r²SCAN+rVV10 gives SiH2Cl2 on the bare (110) surface of rutile GeO2 (molecularly adsorbed at 0.93 per nm²) (remark: at best metastable, as a reacted form is lower in r2SCAN+rVV10) a shortest bond from adsorbate Cl to surface Ge of 2.91 Å, a largest change in Si-Cl bond length on adsorption of 0.022 Å and a largest change in Si-H bond length on adsorption of -0.011 Å.